{"formula": "monoclinic AgSe", "sg": "C2/c", "xc": "HSE06", "calculated band gap Eg [eV]": 0.00}
{"formula": "Ca2CoIr3", "sg": "R-3m", "xc": "r²SCAN + SOC", "magnetocrystalline anisotropy energy per unit volume [MJ/m³]": -5.88, "MAE [meV per magnetic atom]": -3.8, "total spin magnetisation (μ₀M_spin) [T]": 0.20}